r2SCAN+rVV10 run on GaN(0001) with 75% of the surface Ga atoms terminated by NH₂ and 25% by NH₃, after adsorption of 1.0 HCl/nm², 1.05 nm² cell (remark: a rebuilt layer, which a real surface needn't reach; the polar slab has an unscreened field) finished: broken back-bond count per simulation cell = 3
r2SCAN+rVV10 run on initially bare ZrN(100), after adsorbing 2.4 S per nm², 0.84 nm² cell finished: broken back-bond count per simulation cell = 0
r2SCAN+rVV10 run on rearranged form of fluorinated α-Al2O3(1-102), with terminal F and bridging F, after replacing 3.3 O per nm² by 2 F each, 1.22 nm² cell (remark: a rebuilt layer, which a real surface needn't reach) finished: broken back-bond count per simulation cell = 11
r2SCAN+rVV10 run on palladium (100) surface, bare before adsorption, with 13.2 × 10¹⁴ Cl atoms/cm² adsorbed, 1.21 nm² cell (remark: a rebuilt layer, which a real surface needn't reach; its electronic state is in doubt; r2SCAN+rVV10's magnetism here may be an artefact) finished: broken back-bond count per simulation cell = 28
r2SCAN+rVV10 run on originally adsorbate-free Ge(100) with buckled dimer rows in p(2×2) order, with 7.8 Cl nm⁻² added by adsorption, 1.28 nm² cell (remark: a rebuilt layer, which a real surface needn't reach) finished: broken back-bond count per simulation cell = 3